We ran DFT-PBEsol on monoclinic SnGeSb2Te5 in Cm, monoclinic and found that its unit-cell edge length a is 13.50 Å, its cell length b is 6.099 Å, its c is 9.497 Å, its crystal density is 6.372 g/cm³, its mean nearest-neighbour distance is 2.917 Å and its conventional unit cell angle β is 134.3 deg. When SnGeSb2Te5 (trigonal, P-3m1) is measured, the density is 6.46 g/cm³ (X-ray density).
When a 2D sheet of PtSe2 is calculated with DFT-PBE, the unit-cell edge length a is 3.747 Å and the thickness d from the bottommost to the topmost atom is 2.616 Å.
When monoclinic Ge2Sc2Se2Te3 in Cm, monoclinic is calculated with DFT-PBEsol, the unit-cell edge length a is 12.75 Å, the cell length b is 5.684 Å, the c is 8.994 Å, the crystal density is 5.533 g/cm³, the mean nearest-neighbour distance is 2.716 Å and the conventional unit cell angle β is 134.4 deg.
We ran DFT-PBEsol on Si_Ga in GaN (substituted fraction x = 1/18) and found that its unit-cell edge length a is 3.181 Å, its c is 5.197 Å, its mean dopant–neighbour distance over the 4 closest atoms is 1.787 Å and its ΔV_atom/V_atom is 0.005 %.